crystal & space group & system & method & result \\
\hline
BaSrNBr & R3m & -1.2% uniaxial strain along [0001] & HSE06@PBE & calculated band gap 2.5 eV \\
Ag3Cu3Sn2 & Pm & +0.8% uniaxial strain along [001] & GGA-PBEsol & electronic DOS in a window of about ±0.4 eV centered on the Fermi energy 0.262 states/eV per atom; E$_{strain}$ 0.228 meV atom⁻¹; uniaxial stress (tension positive) 0.585 GPa \\